According to PBEsol (partly with r2SCAN force constants) + T-matrix and Boltzmann transport, the Mg<sub>Zn</sub> defect in ZnInGaO<sub>4</sub> [No. 160] (ordered structure, neutral defects, concentration 1 × 10²⁰ cm⁻³, directionally averaged) (remark: the same calculation in r2SCAN missed its lab check; the real, disordered material conducts heat much less well) has a k<sub>L</sub> (T = 300 K, boundary scattering length 20 nm) of 5.12 W m⁻¹ K⁻¹, a k<sub>L</sub> (T = 300 K, boundary scattering length 100 nm) of 9.08 W m⁻¹ K⁻¹ and a k<sub>L</sub> (T = 300 K, boundary scattering length 1000 nm) of 15.6 W m⁻¹ K⁻¹.